DFT results

Crystal & Symmetry & Case & Method & Result \\
\hline
Ni3AgAu2In6 & R-3 & +4.5% biaxial strain in the (0001) plane & DFT-r2SCAN & electronic DOS in a window of about ±0.4 eV centered on the Fermi energy 0.471 states/eV per atom; E_strained − E_unstrained 34.64 meV per atom; mean in-plane stress (negative in compression) 5.697 GPa \\
PtTi2 & I4/mmm & - & WC & electronic DOS in a window of about ±0.2 eV centered on the Fermi energy 0.603 states/eV per atom; average electron speed at the Fermi level 4.655 10⁵ m/s \\